First-principles data

crystal	case	method	remark	result
SiHCl3 adsorbed on bare W(110)	coverage 0.88 per nm², intact	r²SCAN+rVV10 in VASP	this method missed its lab check; at best metastable, as a reacted form is lower in r2SCAN+rVV10	adsorption energy, defined as E(adsorbate/surface) − E(surface) − E(free adsorbate) -0.71 eV
atomic H adsorbed on Ru(0001), with a full layer of H in fcc hollows	coverage 0.99 per nm²	rev-vdW-DF2	-	d_min(H_ads-Ru_surf) 1.61 Å
m-ZrO2(-111) hydroxylated with 4.5 bridging OH nm⁻²	reaction Ru(tmm)(CO)3 → Ru(tmm)(CO)2* + CO (Ru(tmm)(CO)3 = tricarbonyl(trimethylenemethane)ruthenium) at a full inhibitor layer of (dimethylamino)trimethylsilane (bound by SiMe3(NMe2) + H* → SiC3H9* + C2H7N; 3.0 per nm²), A = 1.33 nm², P = 10 Pa	transition-state theory on r²SCAN+rVV10	not checked against measurements; from a constrained structure, not a true saddle; the final products' energy is unknown; with estimated vibrations	log10 of the net rate per site in s⁻¹ at 150 °C, ignoring competing reactions -43.2; log10 of the net rate per site in s⁻¹ at 250 °C, ignoring competing reactions -35.1; log10 of the net rate per site in s⁻¹ at 350 °C, ignoring competing reactions -29.6
single Pt adatom at a close-packed step of Cu(100)	-	transition-state theory on r²SCAN+rVV10	this method missed its lab check on barriers	step-down hop rate per path at 25 °C 3.3e-15 s⁻¹; step-down hop rate per path at 100 °C 8.3e-10 s⁻¹; step-down hop rate per path at 250 °C 0.0012 s⁻¹; step-down hop rate per path at 400 °C 3.1 s⁻¹